{"formula": "Mg segregated at the Σ5 (210)[001] symmetric tilt grain boundary in fcc Al", "case": "one solute per 0.89 nm² of GB, occupying the Al site that is most compressed", "xc": "DFT (r2SCAN)", "remark": "this method missed its lab check", "E_seg relative to a substitutional site in bulk Al (negative if bound) [eV]": 0.02}